DFT results

## tetragonal AgGaSe2(110)/tetragonal CdGeAs2(110), fit 3
r2SCAN+rVV10 results
interfacial work of separation: 0.66 J m-2
shortest cross-interface distance d_min: 2.40 Å
interfacial dipole shift: 0.18 eV

## Sc3Pb/a-HfO2 stack
r2SCAN with HSE06 band edges results
remark: a learned potential made the glass; doubtful
p-type Schottky barrier height: 4.597 eV

## Hf2Ni/AlN(0001) Schottky junction
r2SCAN with HSE06 band edges results
remark: this method failed its lab check
n-type Schottky barrier height: 2.62 eV
p-type Schottky barrier height: 2.99 eV

## sevenfold CoSi2(001)/Si(001) interface with Ga substituted for Si, 2D concentration of 0.84×10¹⁴ atoms per cm²
DFT-r2SCAN results
remark: another sort of site lies lower; a nearly equal site gives another shift; an idealized interface; this method failed its lab check
n-SBH shift relative to the undoped interface: 0.09 eV

## TiAl(101) on AlF3(10−10) (rhombohedral trifluoride structure)
r2SCAN+rVV10 results
separation between the metal and substrate slabs: 1.77 Å

## YIr/InGaAs2(001) Schottky junction
r2SCAN with HSE06 band edges results
remark: this method failed its lab check
n-type Schottky barrier height: -0.39 eV
p-type Schottky barrier height: 0.90 eV

## hexagonal Hf(0001)/trigonal SiO2(10-10)
r2SCAN+rVV10 results
shortest film–substrate distance: 2.17 Å

## CaSi/Si(110) Schottky junction, with interfacial Ge
DFT-r2SCAN results
interfacial energy γ: 0.52 J m-2